Simulation summary

compound & case & functional & remark & number of severed backbonds in the slab cell \\
\hline
restructured a-HfO2 with F after adsorption of 0.8 HF molecules per nm² & 1.20 nm² supercell & r2SCAN+rVV10 & one patch of a glass that a learned potential made & 0.0 \\
Mo(110) slab, initially bare, with S surface coverage of 3.6 atoms per square nanometre & 0.84 nm² supercell & r2SCAN+rVV10 & - & 0.0 \\